Formula  Space group  Functional  Remark  ΔE_mix vs. Fm-3m MgS and Fm-3m BaS [meV atom⁻¹]
BaMg3S4  Pm-3m  PET-OMAD-S (machine-learned potential)  doubtful: the cell and its end members may not have kept one structure  342.8